DFT results

When RbSrCeCl6 [P-31c] is calculated with r2SCAN+U, the site moments (Ce) is 0.99 μB.